Calculated properties

Compound	Space group	Method	Cell volume per atom [Å3/atom]
Co2Ge3S3	No. 148	r2SCAN	16